Computed values

Formula  Space group  System  Method  Remark  Result
Ti6Al2PN  C2/m  -  GGA-PBEsol  -  density of electronic states g(E) within roughly 0.4 eV on either side of the Fermi level 0.689 states/eV per atom; Voigt–Reuss–Hill shear modulus 77.84 GPa; Hill-averaged Young's modulus 195.8 GPa; maximum zone-centre phonon frequency ω_max of the modelled cell 611.9 cm^-1; Ti3AlN–Ti3AlP mixing energy (Cmcm endmembers as reference) 19.46 meV per atom; Poisson's ratio νH in the Hill approximation 0.258
FeB-type TiSi  #62  Sb_Ti, 1 in every 16 substituted  r2SCAN meta-GGA  -  unit-cell edge length a 6.572 Å; lattice parameter b 3.661 Å; c lattice constant 5.039 Å; avg. dopant–NN distance (7 neighbors) 2.778 Å; relative change in mean atomic volume 2.813 %
monoclinic YAgSSe  #4  -  PET-MAD-S 1.6 (machine-learned potential)  -  average volume per atom 23.2 Å³ per atom
rhombohedral HfTiSnS6  #146  2D form, 1-layer  DFT-LDA  -  effective mass of electrons 0.51 m_e
orthorhombic CsMg2Zn2As3  #47  -  r2SCAN meta-GGA  -  calculated max. energy gap near EF 1.151 eV; calculated ε(lowest unoccupied) − ε(highest occupied) 1.151 eV
ScHfN2  P63/mmc  neutral Sc-on-Hf antisite, 32-atom cell  r2SCAN meta-GGA  -  average outward displacement of the defect's nearest neighbors 0.017 Å; largest displacement magnitude among host-lattice atoms 0.018 Å
orthorhombic Ga3BP4  #38  -  GGA-PBEsol  -  speed of sound (longitudinal, polycrystalline) 6.190 km s⁻¹; isotropic aggregate VS 3.376 km s⁻¹; ΘD (elastic) 421.8 K; reciprocal of the direction-averaged inverse hole effective mass 0.299 m_e
orthorhombic SrO3  #41  (100) face, 11.7 Å thick film  r2SCAN meta-GGA  -  electron affinity χ 1.45 eV
monoclinic Cd2Hg2S3Te  #6  Cu_Hg (next to 3 S and 1 Te), 1 in every 8 substituted  r2SCAN meta-GGA  -  unit-cell edge length a 7.034 Å; lattice parameter b 4.192 Å; c lattice constant 7.392 Å; avg. dopant–NN distance (4 neighbors) 2.400 Å; relative change in mean atomic volume -2.823 %
monoclinic TaW2S6  #8  V_S^0 (site 4 of 6), calculated in a cell of 27 atoms  optB88-vdW  -  density of electronic states g(E) within roughly 0.4 eV on either side of the Fermi level 0.369 states/eV per atom
tetragonal Cd2SeTe  #129  (100) face, 4.2 Å thick film  GGA-PBEsol  -  VBM depth below vacuum 4.65 eV
orthorhombic AgAsS  #62  (001) face, 8.9 Å thick film  GGA-PBEsol  -  calculated band gap 0.00 eV
orthorhombic PtIn5  #69  Zn_In (site 2 of 3), 1 in every 20 substituted  HSE06 hybrid DFT  -  substitution energy 0.18 eV
cubic Sc3TiCo16Au4  #215  -  r2SCAN meta-GGA  doubtful  magnetization M 1.00 μ_B/atom
rhombohedral Ta8Ge5  #166  -  r2SCAN meta-GGA  -  unit-cell edge length a 5.597 Å; c lattice constant 25.82 Å
orthorhombic Au4FBr3  #35  -  HSE06+D3(BJ)  -  calculated max. energy gap near EF 2.122 eV; calculated ε(lowest unoccupied) − ε(highest occupied) 2.122 eV
tetragonal ScCoNiGe2  #119  -  GGA-PBEsol  -  isotropic aggregate VS 2.812 km s⁻¹; ΘD (elastic) 384.6 K
rhombohedral Sc3WHf3N8  #166  -  r2SCAN meta-GGA  -  calculated band gap 0.00 eV
SrMgC4  C2/m  -  HSE06 hybrid DFT  -  mean interatomic distance between magnesium and its 9 nearest neighbouring atoms 2.656 Å; mean interatomic distance between strontium and its 9 nearest neighbouring atoms 2.858 Å
trigonal Sr9Sn3O2  #164  -  GGA-PBEsol  -  bulk modulus K 38 GPa
orthorhombic BaTiO3  #38  S_O (next to 2 Ti), 1 in every 24 substituted  r2SCAN+rVV10  -  substitution energy 4.09 eV
TiSe  Cmme  -  HLE17  -  density of electronic states g(E) within roughly 0.4 eV on either side of the Fermi level 0.723 states/eV per atom
tetragonal HfMoO4  #141  -  GGA-PBEsol  without LO-TO splitting  highest phonon wavenumber at q = 0 (without LO–TO splitting) 676 cm^-1
tetragonal SrCu2AsSb  #129  (100) face, 8.8 Å thick film  HSE06 hybrid DFT  doubtful  density of electronic states g(E) within roughly 0.2 eV on either side of the Fermi level 0.386 states/eV per atom